Computed values

ferroelectric lithium niobate, geometry optimized with r2SCAN by DFT-PBEsol (remark: on the structure from r²SCAN, of the electrons alone, at long wavelengths) => refractive index 2.32, birefringence 0.0558 [measured: refractive index 2.272 (single crystal, at 700 nm), size of the birefringence 0.09 (single crystal, at 589 nm)]
cubic cadmium telluride by B3LYP (remark: of the electrons alone, at long wavelengths) => refractive index 2.73, birefringence 0.000 [measured: refractive index 2.7 (mid-IR optics)]
α-Bi2O5Se by r2SCANh (remark: of the electrons alone, at long wavelengths) => refractive index 2.10, birefringence 0.124
CdCl2-type cobalt chloride by PBE+U (remark: of the electrons alone, at long wavelengths) => refractive index 1.78, birefringence 0.341 [measured: refractive index 1.51 (at 630 nm)]
lithium iodate (LiIO3) (P63) by DFT (LDA) (remark: of the electrons alone, at long wavelengths) => refractive index 2.09, birefringence 0.128 [measured: refractive index 1.883 (hexagonal, at 633 nm), size of the birefringence 0.1406 (α, single crystal, at 1060 nm)]
diamond-cubic germanium (Fd-3m), at the r2SCAN+rVV10 geometry by DFT-r2SCAN (remark: of the electrons alone, at long wavelengths) => refractive index 4.12, birefringence 0.000 [measured: refractive index 4 (diamond, 298 K)]
zircon-type ZrSiO4 by r2SCANh (remark: of the electrons alone, at long wavelengths) => refractive index 1.93, birefringence 0.0507 [measured: refractive index 1.923 (zircon, at 589.3 nm, 293 K), size of the birefringence 0.059 (zircon, at 589 nm, high type)]
monoclinic bismuth iron molybdate by B3LYP (remark: of the electrons alone, at long wavelengths) => refractive index 2.22, birefringence 0.113
BiSbTeSe2 (R3m), at the r2SCAN+rVV10 geometry by DFT-PBEsol (remark: on the structure from r²SCAN+rVV10, of the electrons alone, at long wavelengths) => refractive index 5.06, birefringence 1.19
double perovskite lanthanum magnesium titanate by revPBE (remark: of the electrons alone, at long wavelengths) => refractive index 2.27, birefringence 0.0372
thortveitite-type manganese pyrophosphate by PBE+U (remark: of the electrons alone, at long wavelengths) => refractive index 1.76, birefringence 0.0329 [measured: refractive index 1.695 (at 589 nm)]
rutile titanium dioxide (P42/mnm) by r2SCANh (remark: of the electrons alone, at long wavelengths) => refractive index 2.52, birefringence 0.215 [measured: refractive index 2.71 (rutile, average), size of the birefringence 0.287 (rutile, visible)]
ZrTe3O8 (Ia-3) by DFT (LDA) (remark: of the electrons alone, at long wavelengths) => refractive index 2.28, birefringence 0.000
barium magnesium tantalate (Ba3MgTa2O9) (P-3m1) by DFT-PBE (remark: of the electrons alone, at long wavelengths) => refractive index 2.14, birefringence 0.0280
indium(I) iodide (InI) (Cmcm), at the r2SCAN+rVV10 geometry by DFT-r2SCAN (remark: of the electrons alone, at long wavelengths) => refractive index 3.02, birefringence 0.269
wulfenite (PbMoO4) (I41/a) by r2SCAN0 (remark: of the electrons alone, at long wavelengths) => refractive index 2.10, birefringence 0.0706 [measured: refractive index 2.386 (at 633 nm), size of the birefringence 0.12 (wulfenite, single crystal, at 589 nm)]